Simulation summary

We ran r2SCAN+U on LiMo$_3$O$_4$(PO$_4$)$_3$ [P$\bar{1}$, No. 2] and found that its bulk modulus is 58 GPa.
We ran r2SCAN+rVV10 on La$_4$GeSe$_3$ [I4/mmm, No. 139] and found that its bulk modulus is 71 GPa.
We ran r2SCAN meta-GGA on K$_3$Nb$_3$O$_6$(BO$_3$)$_2$ [P31m, No. 157] and found that its bulk modulus is 125 GPa.
We ran r2SCAN+rVV10 on niobium oxytrifluoride (NbOF$_3$) [Aem2, No. 39] and found that its bulk modulus is 54 GPa.
We ran r2SCAN meta-GGA on ordered Ba$_{0.25}$Sr$_{0.25}$Ca$_{0.5}$Au [R$\bar{3}$m, No. 166] and found that its bulk modulus is 33 GPa.
When CaLa$_6$Mg$_5$ [Cmmm, No. 65] is calculated with r2SCAN meta-GGA, the bulk modulus is 32 GPa.
When PdAg$_2$Al$_6$ [Immm, No. 71] is calculated with r2SCAN meta-GGA, the bulk modulus is 101 GPa.
When Ca3Ga2Si3O12 [Ia-3d] is calculated with r2SCAN meta-GGA, the bulk modulus is 164 GPa.
When LaPd$_5$Ge$_2$ [Immm, No. 71] is calculated with r2SCAN meta-GGA, the bulk modulus is 136 GPa.
We ran r2SCAN+rVV10 on CsSr$_2$Cl$_5$ [Immm, No. 71] and found that its bulk modulus is 26 GPa.
When CuCoCrO$_4$ [P4$_1$22, No. 91] is calculated with r2SCAN+U, the bulk modulus is 195 GPa.
We ran r2SCAN meta-GGA on MnFe$_2$Ir [P4/mmm, No. 123] and found that its bulk modulus is 183 GPa.
We ran r2SCAN meta-GGA on RhPtB [Pmn2$_1$, No. 31] and found that its bulk modulus is 252 GPa.
We ran r2SCAN meta-GGA on CaCrRhP$_2$ [I$\bar{4}$m2, No. 119] and found that its bulk modulus is 111 GPa.
We ran r2SCAN meta-GGA on Cr$_2$GeN [R$\bar{3}$m, No. 166] and found that its bulk modulus is 136 GPa.
When Sr$_2$MgIn$_4$Ga$_3$ [P$\bar{4}$m2, No. 115] is calculated with r2SCAN meta-GGA, the bulk modulus is 46 GPa.